orthorhombic Zn3Pd3ZrMg5 in #44
functional: r2SCAN
Debye temperature (elastic): 315.7 K

TiWSi in P4/nmm
functional: HSE06
atomic volume: 15.5 Å³ per atom